{"compound": "BaGa2B2O7", "space_group": "Cmcm", "system": "electrons", "method": "r²SCAN + SOC", "thermoelectric power (TEP) at 600 K with doping of 1e+18 per cubic centimetre [μV/K]": -478, "thermoelectric power (TEP) at 600 K with doping of 1e+19 per cubic centimetre [μV/K]": -284, "thermoelectric power (TEP) at 600 K with doping of 1e+20 per cubic centimetre [μV/K]": -114}
{"compound": "pyrite platinum dinitride", "system": "p-type transport", "method": "r²SCAN + SOC", "thermoelectric power (TEP) at 600 K with doping of 1e+18 per cubic centimetre [μV/K]": 643, "thermoelectric power (TEP) at 600 K with doping of 1e+19 per cubic centimetre [μV/K]": 445, "thermoelectric power (TEP) at 600 K with doping of 1e+20 per cubic centimetre [μV/K]": 257, "thermoelectric power (TEP) at 600 K with doping of 1e+21 per cubic centimetre [μV/K]": 112}
{"compound": "monoclinic MgPSe₂S", "space_group": "C2/m", "system": "n-type carriers", "method": "r²SCAN + SOC", "thermoelectric power (TEP) at 600 K with doping of 1e+18 per cubic centimetre [μV/K]": -672, "thermoelectric power (TEP) at 600 K with doping of 1e+19 per cubic centimetre [μV/K]": -474, "thermoelectric power (TEP) at 600 K with doping of 1e+20 per cubic centimetre [μV/K]": -278, "thermoelectric power (TEP) at 600 K with doping of 1e+21 per cubic centimetre [μV/K]": -102}
{"compound": "tetragonal MgBeSn₂P₄", "space_group": "I-4", "system": "n-type carriers", "method": "r²SCAN + SOC", "thermoelectric power (TEP) at 600 K with doping of 1e+18 per cubic centimetre [μV/K]": -585, "thermoelectric power (TEP) at 600 K with doping of 1e+19 per cubic centimetre [μV/K]": -391, "thermoelectric power (TEP) at 600 K with doping of 1e+20 per cubic centimetre [μV/K]": -223, "thermoelectric power (TEP) at 600 K with doping of 1e+21 per cubic centimetre [μV/K]": -108}
{"compound": "defect chalcopyrite mercury gallium sulfide", "system": "p-type transport", "method": "r²SCAN + SOC", "thermoelectric power (TEP) at 600 K with doping of 1e+18 per cubic centimetre [μV/K]": 774, "thermoelectric power (TEP) at 600 K with doping of 1e+19 per cubic centimetre [μV/K]": 576, "thermoelectric power (TEP) at 600 K with doping of 1e+20 per cubic centimetre [μV/K]": 379, "thermoelectric power (TEP) at 600 K with doping of 1e+21 per cubic centimetre [μV/K]": 188}
{"compound": "tetragonal PtSe", "space_group": "P4₂/mmc", "system": "n-type carriers", "method": "r²SCAN + SOC", "remark": "The undoped crystal's own electrons and holes change the coefficient by 10 μV/K or more up to 10¹⁸ per cm³ at 300 K, up to 10¹⁹ at 600 K and up to 10²⁰ at 900 K, and the second set's often at heavier doping and lower temperature too. Those values, of which some even have their sign reversed, hang on the gap, and on giving electrons and holes the same relaxation time. r2SCAN usually makes a gap too narrow. HSE06 gives these bands a gap of 1.07 eV", "thermoelectric power (TEP) at 600 K with doping of 1e+18 per cubic centimetre [μV/K]": 36, "thermoelectric power (TEP) at 600 K with doping of 1e+19 per cubic centimetre [μV/K]": -115, "thermoelectric power (TEP) at 600 K with doping of 1e+20 per cubic centimetre [μV/K]": -160, "thermoelectric power (TEP) at 600 K with doping of 1e+21 per cubic centimetre [μV/K]": -68}
{"compound": "cubic Ba₂PtZrO₆", "space_group": "Fm-3m", "system": "n-type carriers", "method": "r²SCAN + SOC", "thermoelectric power (TEP) at 600 K with doping of 1e+18 per cubic centimetre [μV/K]": -691, "thermoelectric power (TEP) at 600 K with doping of 1e+19 per cubic centimetre [μV/K]": -492, "thermoelectric power (TEP) at 600 K with doping of 1e+20 per cubic centimetre [μV/K]": -294, "thermoelectric power (TEP) at 600 K with doping of 1e+21 per cubic centimetre [μV/K]": -103}
{"compound": "beta-erbium pyrosilicate", "system": "n-type carriers", "method": "r²SCAN + SOC", "thermoelectric power (TEP) at 600 K with doping of 1e+18 per cubic centimetre [μV/K]": -496, "thermoelectric power (TEP) at 600 K with doping of 1e+19 per cubic centimetre [μV/K]": -300, "thermoelectric power (TEP) at 600 K with doping of 1e+20 per cubic centimetre [μV/K]": -126}
{"compound": "rhombohedral RbLuS₂", "space_group": "R-3m", "system": "n-type carriers", "method": "r²SCAN + SOC", "thermoelectric power (TEP) at 600 K with doping of 1e+18 per cubic centimetre [μV/K]": -616, "thermoelectric power (TEP) at 600 K with doping of 1e+19 per cubic centimetre [μV/K]": -419, "thermoelectric power (TEP) at 600 K with doping of 1e+20 per cubic centimetre [μV/K]": -227, "thermoelectric power (TEP) at 600 K with doping of 1e+21 per cubic centimetre [μV/K]": -78}
{"compound": "Ta2O5", "space_group": "Cm", "system": "electrons", "method": "HSE06 + SOC", "thermoelectric power (TEP) at 600 K with doping of 1e+18 per cubic centimetre [μV/K]": -732, "thermoelectric power (TEP) at 600 K with doping of 1e+19 per cubic centimetre [μV/K]": -534, "thermoelectric power (TEP) at 600 K with doping of 1e+20 per cubic centimetre [μV/K]": -336, "thermoelectric power (TEP) at 600 K with doping of 1e+21 per cubic centimetre [μV/K]": -144}
{"compound": "Ca2LaSbO6", "space_group": "P21/c", "system": "holes", "method": "r²SCAN + SOC", "thermoelectric power (TEP) at 600 K with doping of 1e+18 per cubic centimetre [μV/K]": 763, "thermoelectric power (TEP) at 600 K with doping of 1e+19 per cubic centimetre [μV/K]": 565, "thermoelectric power (TEP) at 600 K with doping of 1e+20 per cubic centimetre [μV/K]": 368, "thermoelectric power (TEP) at 600 K with doping of 1e+21 per cubic centimetre [μV/K]": 185}
{"compound": "NbOF3", "space_group": "Cmcm", "system": "electrons", "method": "r²SCAN + SOC", "thermoelectric power (TEP) at 600 K with doping of 1e+18 per cubic centimetre [μV/K]": -641, "thermoelectric power (TEP) at 600 K with doping of 1e+19 per cubic centimetre [μV/K]": -442, "thermoelectric power (TEP) at 600 K with doping of 1e+20 per cubic centimetre [μV/K]": -245, "thermoelectric power (TEP) at 600 K with doping of 1e+21 per cubic centimetre [μV/K]": -66}
{"compound": "monoclinic CsCO₂N₅", "space_group": "C2/c", "system": "n-type carriers", "method": "HSE06 + SOC", "remark": "The electrons are so heavy that they may hop rather than move in bands, which the calculation assumes", "thermoelectric power (TEP) at 600 K with doping of 1e+18 per cubic centimetre [μV/K]": -851, "thermoelectric power (TEP) at 600 K with doping of 1e+19 per cubic centimetre [μV/K]": -652, "thermoelectric power (TEP) at 600 K with doping of 1e+20 per cubic centimetre [μV/K]": -454, "thermoelectric power (TEP) at 600 K with doping of 1e+21 per cubic centimetre [μV/K]": -257}
{"compound": "HfO2", "space_group": "P42/nmc", "system": "electrons", "method": "HSE06 + SOC", "thermoelectric power (TEP) at 600 K with doping of 1e+18 per cubic centimetre [μV/K]": -621, "thermoelectric power (TEP) at 600 K with doping of 1e+19 per cubic centimetre [μV/K]": -424, "thermoelectric power (TEP) at 600 K with doping of 1e+20 per cubic centimetre [μV/K]": -237, "thermoelectric power (TEP) at 600 K with doping of 1e+21 per cubic centimetre [μV/K]": -100}
{"compound": "trigonal HfP₂O₆F₂", "space_group": "P-3m1", "system": "n-type carriers", "method": "HSE06 + SOC", "thermoelectric power (TEP) at 600 K with doping of 1e+18 per cubic centimetre [μV/K]": -633, "thermoelectric power (TEP) at 600 K with doping of 1e+19 per cubic centimetre [μV/K]": -435, "thermoelectric power (TEP) at 600 K with doping of 1e+20 per cubic centimetre [μV/K]": -241, "thermoelectric power (TEP) at 600 K with doping of 1e+21 per cubic centimetre [μV/K]": -66}
{"compound": "tetragonal ordered Ga₀.₅Al₀.₅P", "space_group": "P-4m2", "system": "n-type carriers", "method": "r²SCAN + SOC", "thermoelectric power (TEP) at 600 K with doping of 1e+18 per cubic centimetre [μV/K]": -615, "thermoelectric power (TEP) at 600 K with doping of 1e+19 per cubic centimetre [μV/K]": -418, "thermoelectric power (TEP) at 600 K with doping of 1e+20 per cubic centimetre [μV/K]": -228, "thermoelectric power (TEP) at 600 K with doping of 1e+21 per cubic centimetre [μV/K]": -85}
{"compound": "tetragonal Hf₂Ni₂GaSb", "space_group": "I-42d", "system": "n-type carriers", "method": "r²SCAN + SOC", "remark": "The undoped crystal's own electrons and holes change the coefficient by 10 μV/K or more up to 10¹⁸ per cm³ at 600 K and up to 10¹⁹ at 900 K, and the second set's often at heavier doping and lower temperature too. Those values hang on the gap, and on giving electrons and holes the same relaxation time. HSE06 gives these bands a gap of 0.50 eV", "thermoelectric power (TEP) at 600 K with doping of 1e+18 per cubic centimetre [μV/K]": -371, "thermoelectric power (TEP) at 600 K with doping of 1e+19 per cubic centimetre [μV/K]": -439, "thermoelectric power (TEP) at 600 K with doping of 1e+20 per cubic centimetre [μV/K]": -254, "thermoelectric power (TEP) at 600 K with doping of 1e+21 per cubic centimetre [μV/K]": -92}
{"compound": "GeS2", "space_group": "I-42d", "system": "holes", "method": "HSE06 + SOC", "thermoelectric power (TEP) at 600 K with doping of 1e+18 per cubic centimetre [μV/K]": 744, "thermoelectric power (TEP) at 600 K with doping of 1e+19 per cubic centimetre [μV/K]": 547, "thermoelectric power (TEP) at 600 K with doping of 1e+20 per cubic centimetre [μV/K]": 357, "thermoelectric power (TEP) at 600 K with doping of 1e+21 per cubic centimetre [μV/K]": 190}
{"compound": "mixed-valence perovskite CsAuI₃", "system": "n-type carriers", "method": "HSE06 + SOC", "thermoelectric power (TEP) at 600 K with doping of 1e+18 per cubic centimetre [μV/K]": -561, "thermoelectric power (TEP) at 600 K with doping of 1e+19 per cubic centimetre [μV/K]": -371, "thermoelectric power (TEP) at 600 K with doping of 1e+20 per cubic centimetre [μV/K]": -177, "thermoelectric power (TEP) at 600 K with doping of 1e+21 per cubic centimetre [μV/K]": -42}
{"compound": "trigonal silver thioaluminate", "space_group": "P3m1", "system": "p-type transport", "method": "r²SCAN + SOC", "thermoelectric power (TEP) at 600 K with doping of 1e+18 per cubic centimetre [μV/K]": 758, "thermoelectric power (TEP) at 600 K with doping of 1e+19 per cubic centimetre [μV/K]": 560, "thermoelectric power (TEP) at 600 K with doping of 1e+20 per cubic centimetre [μV/K]": 363, "thermoelectric power (TEP) at 600 K with doping of 1e+21 per cubic centimetre [μV/K]": 180}
{"compound": "tetragonal Rb₂LaNb₂O₇Cl", "space_group": "P4/mmm", "system": "n-type carriers", "method": "r²SCAN + SOC", "thermoelectric power (TEP) at 600 K with doping of 1e+18 per cubic centimetre [μV/K]": -569, "thermoelectric power (TEP) at 600 K with doping of 1e+19 per cubic centimetre [μV/K]": -372, "thermoelectric power (TEP) at 600 K with doping of 1e+20 per cubic centimetre [μV/K]": -178, "thermoelectric power (TEP) at 600 K with doping of 1e+21 per cubic centimetre [μV/K]": -32}
{"compound": "chalcopyrite MgSnP₂", "system": "p-type transport", "method": "HSE06 + SOC", "thermoelectric power (TEP) at 600 K with doping of 1e+18 per cubic centimetre [μV/K]": 648, "thermoelectric power (TEP) at 600 K with doping of 1e+19 per cubic centimetre [μV/K]": 451, "thermoelectric power (TEP) at 600 K with doping of 1e+20 per cubic centimetre [μV/K]": 266, "thermoelectric power (TEP) at 600 K with doping of 1e+21 per cubic centimetre [μV/K]": 112}
{"compound": "cubic HoNiSb", "space_group": "F-43m", "system": "p-type transport", "method": "r²SCAN + SOC", "remark": "The undoped crystal's own electrons and holes change the coefficient by 10 μV/K or more up to 10¹⁹ per cm³ at 600 K and up to 10²⁰ at 900 K, and the second set's often at heavier doping and lower temperature too. Those values hang on the gap, and on giving electrons and holes the same relaxation time. In the DFT code and without spin-orbit coupling, HSE06 gives these bands a gap of 0.44 eV", "thermoelectric power (TEP) at 600 K with doping of 1e+18 per cubic centimetre [μV/K]": 129, "thermoelectric power (TEP) at 600 K with doping of 1e+19 per cubic centimetre [μV/K]": 326, "thermoelectric power (TEP) at 600 K with doping of 1e+20 per cubic centimetre [μV/K]": 194, "thermoelectric power (TEP) at 600 K with doping of 1e+21 per cubic centimetre [μV/K]": 64}
{"compound": "tetragonal MgCuAs", "space_group": "P4/nmm", "system": "n-type carriers", "method": "HSE06 + SOC", "thermoelectric power (TEP) at 600 K with doping of 1e+18 per cubic centimetre [μV/K]": 76, "thermoelectric power (TEP) at 600 K with doping of 1e+19 per cubic centimetre [μV/K]": -119, "thermoelectric power (TEP) at 600 K with doping of 1e+20 per cubic centimetre [μV/K]": -155, "thermoelectric power (TEP) at 600 K with doping of 1e+21 per cubic centimetre [μV/K]": -55}